DFT results

GGA-PBEsol gives TaNbWMo (space group P4mm) a density of states within about 0.4 eV of the Fermi level of 0.711 states/eV per atom. GGA-PBEsol predicts that FeRuZn6 (space group Cmcm) (+0.75% shear strain between [010] and [001]) has a density of states within about 0.4 eV of the Fermi level of 0.360 states/eV per atom, a largest spin moment on one atom of 2.060 μB, an energy relative to the unstrained cell of 0.200 meV/atom and a shear stress of 0.656 GPa. HISS predicts that triiron boride (space group I-42m) (-3.6% biaxial strain in the (100) plane, other dimensions held) has a density of states within about 0.4 eV of the Fermi level of 0.251 states/eV per atom, a spin polarisation near the Fermi level of -22.72 % and a largest spin moment on one atom of 2.867 μB. MS0 gives Au₅Ag₃Nb₄ (space group I4mm) a density of states within about 0.4 eV of the Fermi level of 0.468 states/eV per atom. BEEF-vdW predicts that La6PAs5 (space group C2/m) (+4.5% shear strain between [001] and [010]) has a density of states within about 0.4 eV of the Fermi level of 0.136 states/eV per atom, an energy relative to the unstrained cell of 7.630 meV/atom and a shear stress of 1.823 GPa. HSE06 hybrid DFT gives CoAu2Ni3Si6 (space group P4mm) a density of states within about 0.4 eV of the Fermi level of 0.232 states/eV per atom. SOGGA gives Sn₂CuAu₂Co (space group C2/m) a density of states within about 0.4 eV of the Fermi level of 0.638 states/eV per atom and a largest spin moment on one atom of 0.941 μB. r2SCAN meta-GGA gives Zr₄CoN₅ (space group I4/m) (spins alternating (110) planes) a density of states within about 0.4 eV of the Fermi level of 0.276 states/eV per atom, a largest spin moment on one atom of 2.080 μB and an energy relative to the ferromagnetic start of 30.31 meV per Co atom. GGA-PBEsol predicts that CrPt12Zn3 (space group P4/mmm) (-1.5% biaxial strain in the (001) plane, other dimensions held) has a density of states within about 0.4 eV of the Fermi level of 0.776 states/eV per atom, a spin polarisation near the Fermi level of 16.62 %, a largest spin moment on one atom of 2.054 μB, an energy relative to the unstrained cell of 11.54 meV/atom and a mean in-plane stress, positive in tension of -9.010 GPa. HSE06 hybrid DFT gives Ni₁₂MnFe₃ (space group P4/mmm) a density of states within about 0.4 eV of the Fermi level of 0.146 states/eV per atom, a spin polarisation near the Fermi level of 21.01 % and a largest spin moment on one atom of 3.969 μB. GGA-PBEsol predicts that Ag4TeSe2 (space group P1) (+2% uniaxial strain along [100]) has a density of states within about 0.4 eV of the Fermi level of 0.169 states/eV per atom, an energy relative to the unstrained cell of 0.418 meV/atom and a uniaxial stress, positive in tension of 0.288 GPa. optB88-vdW predicts that Al₄Rh₄Ir₄In₃Cd (space group P-43m) has a density of states within about 0.4 eV of the Fermi level of 0.358 states/eV per atom. HSE06 hybrid DFT predicts that NiVAs (space group Pnma) (+1% uniaxial strain along [100]) has a density of states within about 0.4 eV of the Fermi level of 0.293 states/eV per atom, an energy relative to the unstrained cell of 0.936 meV/atom and a uniaxial stress, positive in tension of 2.256 GPa. rev-vdW-DF2 gives TiZrSe₂Te₂ (space group P-3m1) a density of states within about 0.4 eV of the Fermi level of 0.443 states/eV per atom. GGA-PBEsol predicts that potassium silver trifluoride (space group Pm-3m) has a density of states within about 0.4 eV of the Fermi level of 0.263 states/eV per atom. GGA-PBEsol predicts that Al₃MgZn₄Rh₄Ir₄ (space group P-42m) (remark: doubtful) has a density of states within about 0.4 eV of the Fermi level of 0.399 states/eV per atom. GGA-PBEsol gives Fe4Pt6CoNi (space group P4/mmm) (at 2 GPa) a density of states within about 0.4 eV of the Fermi level of 1.025 states/eV per atom, a spin polarisation near the Fermi level of -30.57 % and a largest spin moment on one atom of 2.869 μB. GGA-PBEsol gives Al8SiCN4S2 (space group Amm2) (-4.5% uniaxial strain along [100], other dimensions held) a density of states within about 0.4 eV of the Fermi level of 0.140 states/eV per atom, an energy relative to the unstrained cell of 19.27 meV/atom and a uniaxial stress, positive in tension of -9.300 GPa. DFT-LDA gives MnAuHf (space group I4mm) (on the lattice of HfPdMn) a density of states within about 0.4 eV of the Fermi level of 0.962 states/eV per atom and a largest spin moment on one atom of 2.694 μB. r2SCAN+rVV10 gives InRuCa (space group Pnma) a density of states within about 0.4 eV of the Fermi level of 0.797 states/eV per atom. DFT-LDA predicts that SnIr₂ (space group Pnma) has a density of states within about 0.4 eV of the Fermi level of 0.544 states/eV per atom. HSE06 hybrid DFT gives Ni₃CoBaO₈ (space group R-3m) a density of states within about 0.4 eV of the Fermi level of 0.200 states/eV per atom, a spin polarisation near the Fermi level of 100 % and a largest spin moment on one atom of 0.463 μB. r2SCAN meta-GGA gives Ni₂CrZn₅O₈ (space group P4/mmm) a density of states within about 0.4 eV of the Fermi level of 0.159 states/eV per atom, a spin polarisation near the Fermi level of -47.02 % and a largest spin moment on one atom of 3.126 μB. r2SCAN meta-GGA predicts that PbTi₅Si₂ (space group I4/mcm) (on the lattice of Ti5GeSi2) has a density of states within about 0.4 eV of the Fermi level of 0.909 states/eV per atom.